DFT results

With ωB97X-D3(BJ), we obtain for the gas-phase conversion of TiBr₂Cl₂ to TiBrCl₃ via protonolysis by HCl with release of HBr an entropy change of the reaction at 298 K and 1 bar of -0.9 J/(mol K) and a ZPE correction to ΔH_rxn of -0.7 kJ/mol. Calculations on the vapor-phase ligand metathesis of RhF₆ with SiCl₄ giving RhClF₅ and SiCl₃F with ωB97X-D3(BJ) yield an entropy change of the reaction at 298 K and 1 bar of 39.7 J/(mol K) and a ZPE correction to ΔH_rxn of -2.6 kJ/mol.